At the r2SCAN meta-GGA level, AlInMgSe3S (No. 1) shows a mean electronic relative permittivity of 5.107 and a long-wavelength refractive index (mean over directions) of 2.260.

At the SevenNet-0+D3(BJ) (machine-learned potential) level, Zn2Cd2MgO5 (No. 160) (-1% (10-10) biaxial strain) shows a lowest optical phonon at the zone centre (negative if imaginary) of 34.45 cm⁻¹.

According to GFN1-xTB (tight binding), Ga2Al3As4P (R3m) has a volume of 22.4 Å³ per atom.

At the DFT (PBEsol) level, SnSi5 (No. 44) (-1.5% [001] uniaxial strain) shows a volume of 21.9 Å³ per atom.

According to PBEsol+D3(BJ), AgAlS2 (P3m1) (+2.25% shear strain between [0001] and [11-20]) has an energy relative to the unstrained cell of 0.362 meV/atom and a shear stress of 0.297 GPa.

According to r2SCAN meta-GGA, WC-type TaN (+1.5% (10-10) biaxial strain) (remark: without LO-TO splitting) has a highest zone-center phonon frequency of 520 cm⁻¹.

At the HSE06 hybrid DFT level, W3Ta2Nb (No. 10) shows a calculated band gap of 0.00 eV.

In the lab, FeSe2 (marcasite type (ferroselite), Pnnm) shows a bulk modulus of 121.6 GPa (single crystal, 298 K, second-order Birch-Murnaghan fit to 46 GPa, X-ray diffraction under pressure). At the DFT (PBEsol) level, marcasite-type FeSe2 (8 GPa) shows a bulk modulus of 176 GPa.